[LAK] Ni2SbSn (space group P-6m2): DOS within ~0.2 eV of E_F = 0.503 states/eV per atom, ⟨v_F⟩ = 6.476 10⁵ m/s